At the LDA level, a (110) film of GaSb (about 9 Å thick, with As for the outermost Sb) shows an electron affinity of 4.35 eV.